Computed values

Q: What does SevenNet-l3i5 (machine-learned potential) give for the C_N defect (5-fold site) in Ca3MnN3 in Cmcm (site fraction 1/12)?
A: The substitution energy is 2.0 eV.

Q: What does rev-vdW-DF2 give for the (110) face of IrCuAl2 in Cmme (t_film = 6.4 Å)?
A: The density of states within about 0.2 eV of the Fermi level is 0.488 states/eV per atom.